Calculated properties

molybdenite (MoS2) (P63/mmc, No. 194), Ta–N complex (Ta(Mo)–N(S)), 2H structure with measured lattice constants, Cs-symmetric defect in charge state -1 / DFT-HSE06 / mean distance from N to 2 Mo neighbours (for the defect's N): 2.001 Å